First-principles data

r²SCAN predicts that a Si dangling bond (backed by three Si, a centre of the Pb family) near the interface of Si₄O₅N₂/Si(001) (0.9 Å into the Si from interface 1, total charge 0, reaction: Si-H → bare Si + H in a nearby bond) (remark: one path at one site in one model; the same calculation in HSE06 missed its lab check) has an ETS − EIS of 2.44 eV, a reverse energy barrier of 0.53 eV and a reaction energy of 1.91 eV.
HISS gives threefold-coordinated Si with back bonds to one Ge, one O and one Si near the interface of HfO₂/SiO₂ on Si-strained Si₀.₅Ge₀.₅(001) (0.7 Å into the Si0.5Ge0.5 from interface 1, the upper (001) face of Si0.5Ge0.5 against SiO2, total charge 0, reaction: Si• + H2 → Si-H + H) (remark: one path at one site in one model; the released atom ends up bonded, not free; the same calculation in HSE06 missed its lab check) an ETS − EIS of 1.06 eV, a reverse energy barrier of 0.89 eV and a reaction energy of 0.17 eV.
r²SCAN predicts that a Si dangling bond (backed by three C) near the interface of SiO2 on the polar faces of 4H-SiC (model 3) (0.6 Å into the 4H-SiC from interface 1, the Si face, (0001), of 4H-SiC against SiO2, total charge 0, reaction: Si-H → bare Si + H in a nearby bond) (remark: one path at one site in one model; the bonds that change differ from those named; the same calculation in HSE06 missed its lab check) has an ETS − EIS of 4.27 eV, a reverse energy barrier of 0.26 eV and a reaction energy of 4.01 eV.
HISS predicts that a Si dangling bond (backed by three Si, a model of the Pb1 centre) near the interface of SiO2 on Si(001) (0.6 Å into the Si from interface 2, total charge 0, reaction: Si-H + NH3 → Si-NH2 + H2) (remark: one path at one site in one model; an end point may not be fully relaxed; more than one step, with one saddle converged; the path dips below its start; not checked against measurements) has an ETS − EIS of 0.97 eV.
HISS predicts that oxygen vacancy near the a-HfO₂/a-InGa₃Zn₂O₈ interface (1.4 Å into the amorphous InGa3Zn2O8 from interface 1, total charge +2, reaction: H in the O vacancy + H on a nearby anion → the vacancy + H2) (remark: one path at one site in one model; not checked against measurements) has an ETS − EIS of 0.76 eV, a reverse energy barrier of 0.72 eV and a reaction energy of 0.03 eV.
r²SCAN+rVV10 predicts that regular network In-O bond near the interface of a-InGaZnO₄ with an a-SiO₂ overlayer (1.8 Å into the amorphous InGaZnO4 from interface 1, total charge 0, reaction: among the atoms of In-O + HF, a step that breaks In-O, In-O, Zn-O, Zn-F, Zn-O and O-H and forms In-O, In-F, Zn-O, Zn-O and O-H) (remark: one path at one site in one model; a more direct path may be much lower; may include a change elsewhere in the stack; not checked against measurements) has an ETS − EIS of 1.06 eV and a reverse energy barrier of 1.10 eV.
RPBE predicts that a regular Zn-O bond near the interface of amorphous HfO2 on amorphous InGaZn4O7 (0.2 Å into the amorphous HfO2 from interface 1, total charge 0, reaction: among the atoms of Zn-O + H2O, a step that breaks O-Hf and O-H and forms Ga-O, Zn-O, Zn-O, O-Hf and O-H) (remark: one path at one site in one model; a more direct path may be much lower; not checked against measurements) has an ETS − EIS of 0.61 eV.
HSE06 predicts that a near-interface Si dangling bond with three Si back-bonds at HfSiO₄/Si(001) (0.6 Å into the Si from interface 1, the upper (001) face of Si against HfSiO4, total charge 0, reaction: Si• + HF → Si-F + H) (remark: one path at one site in one model; the released atom ends up bonded, not free; more than one step, with one saddle converged; not checked against measurements) has an ETS − EIS of 1.25 eV and a reverse energy barrier of 0.44 eV.